Computed values

We ran r2SCAN+rVV10 on the reaction O-H* + (O)2Zr(NMe2)2* → (O)3Zr(NMe2)* + HNMe2 (later ligand exchange; following O-H* + Zr(NMe2)4 → O-Zr(NMe2)3* + HNMe2 and then O-H* + O-Zr(NMe2)3* → (O)2Zr(NMe2)2* + HNMe2; the grafted Zr is bonded to two O of the surface) on non-crystalline SiO2 with 4.1 surface OH per nm² (1.45 nm² cell) (remark: not checked against measurements; one patch of a glass that a learned potential made) and found that its reaction energy to infinitely separated products (best site among those sampled) is 0.04 eV.
When the reaction H2* → 2 H* on Mo(111) is calculated with r2SCAN+rVV10//rev-vdW-DF2 (remark: not checked against measurements), the energy change of the surface reaction, each species adsorbed on its own is -1.05 eV.
When SiHI3(a) → SiHI2(a) + I(a) on the Si-terminated (111) face of CoSi2 is calculated with rev-vdW-DF2 (remark: not checked against measurements), the energy change of the surface reaction, each species adsorbed on its own is -1.40 eV.
When *CH3CHCH2 → *CH3CHCH + *H over Co(0001) is calculated with optB88-vdW//rev-vdW-DF2 (remark: not checked against measurements), the energy change of the surface reaction, each species adsorbed on its own is 0.03 eV.
When the reaction Al(N(CH3)2)2(iPr-amd)* → Al(N(CH3)2)(iPr-amd)* + N(CH3)2* on Al-terminated θ-CuAl2(001) (iPr-amd: N,N'-diisopropylacetamidinate) is calculated with RPBE//rev-vdW-DF2 (remark: this method puts whole depositions too far uphill), the energy change of the surface reaction, each species adsorbed on its own is -0.31 eV.
We ran HSE06-D3(BJ)//r2SCAN+rVV10 on the etch step (*Si)GeHF2 → *SiF + GeHF(g) (GeHF leaving) on Si(111):H with one H per top Si (1.15 nm² cell) (remark: r2SCAN+rVV10 missed its lab check on desorption) and found that its ΔE_rxn (to separated products) is 1.32 eV.
We ran rev-vdW-DF2 on r2SCAN+rVV10 geometries on the reaction In-O + H2O → In-OH + H-O of one molecule with one In-O bond in amorphous InGaZnO4 (at one 2.13 Å bond picked for a low transition state, with the attacked In bonded to 5 O, and the leaving O to 1 Ga and 2 In at angles of 94° and 120° to the bond) (remark: the same calculation in r2SCAN+rVV10 missed its lab check on reaction energies; a learned potential made the glass; other bonds change too; the search is unsure in glasses with a metal; the attacked bond doesn't fully break) and found that its energy change on reaction, starting from the free gas and the gas-free glass (negative when favoured) is 0.23 eV.
When CH3NH2(a) → CH2NH2(a) + H(a) on the Si-terminated (10-12) face of NbSi2 is calculated with rev-vdW-DF2 (remark: not checked against measurements; the surface itself rearranges), the energy change of the surface reaction, each species adsorbed on its own is -0.32 eV.
When the reaction Al(C2H5)2* + RhCl3* → Al(C2H5)2Cl* + RhCl2* on the Al/Rh-terminated RhAl(110) surface is calculated with rev-vdW-DF2 (remark: this method puts whole depositions too far uphill), the energy change of the surface reaction, each species adsorbed on its own is -1.00 eV.
We ran rev-vdW-DF2//r2SCAN+rVV10 on the reaction RuO4 → RuO3* + O* at a full inhibitor layer of trimethoxy(propyl)silane (bound by Si(nPr)(OMe)3 → SiC6H15O3* + ½ H2; 1.9 per nm²) on bare Ru(0001) slab (1.57 nm² cell) (remark: not checked against measurements; its electronic state is in doubt) and found that its energy of the adsorbed products relative to the separated reactants is -4.08 eV.
When the reaction AlH(CH3)2Br* → Al(CH3)2Br* + H* on Al/Sc-terminated Al3Sc(111) is calculated with rev-vdW-DF2 (remark: this method puts whole depositions too far uphill), the energy change of the surface reaction, each species adsorbed on its own is -0.24 eV.
We ran r2SCAN+rVV10 on the reaction P-O + NH3 → P-NH2 + H-O of one molecule with one P-O bond in Si28B6P4O75 glass (a borophosphosilicate with Si, B and P in the atomic proportions 14:3:2) (at one 1.56 Å bond picked for a low transition state, with the attacked P bonded to 4 O, and the leaving O to 1 B and 1 P at an angle of 110° to the bond) (remark: this method missed its lab check on reaction energies; the glass is a bond-switching model; other bonds change too; includes a lasting rearrangement of the glass) and found that its energy change on reaction, starting from the free gas and the gas-free glass (negative when favoured) is -0.16 eV.
When the reaction Al-N + NH3 → Al-NH2 + H-N of one molecule with one Al-N bond in amorphous AlN (at one 1.86 Å bond picked for a low product, with the attacked Al bonded to 4 N, and the leaving N to 4 Al at angles of 94°, 101° and 139° to the bond) is calculated with PBE0-D3(BJ) on r2SCAN+rVV10 geometries (remark: the same calculation in r2SCAN+rVV10 missed its lab check on reaction energies; a learned potential made the glass; other bonds change too; the search is unsure in glasses with a metal; the attacked bond doesn't fully break; includes a lasting rearrangement of the glass), the energy change on reaction, starting from the free gas and the gas-free glass (negative when favoured) is -1.07 eV.
When the surface step Ir(CH2CHCH2)(CO)3* + O* → Ir(CH2CCH2)(CO)3* + OH* on the (111) face of iridium is calculated with r2SCAN+rVV10//rev-vdW-DF2 (remark: this method puts whole depositions too far uphill; a bond is so stretched that an adsorbate may be little more than its pieces; a ligand is bound by another atom than usual), the energy change of the surface reaction, each species adsorbed on its own is -0.03 eV.
When the reaction HfCp2Me2 → Hf(C5H5)2Me* + Me* (HfCp2Me2 = bis(cyclopentadienyl)dimethylhafnium) on OH-terminated a-WO3 (4.1 OH/nm²) as a model for tungsten native oxide (1.46 nm² cell) is calculated with HSE06-D3(BJ)//r2SCAN+rVV10 (remark: not checked against measurements; one patch of a glass that a learned potential made), the energy of the adsorbed products relative to the separated reactants is -1.52 eV.
When the reaction CH3* + H* → CH4(g) (recombinative desorption) at the two atoms of the upper terrace's last dimer (Si-CH3 and Ge-H) on otherwise clean Si(001)-2×1 with rebonded SB steps (4.73 nm² cell) is calculated with RPBE//r2SCAN+rVV10 (remark: not checked against measurements; a structure isn't fully relaxed; its electronic state is in doubt; the steps were kept buckled, though a level form with spins is lower in some methods), the ΔE_rxn (adsorbed products, before desorption) is 1.09 eV.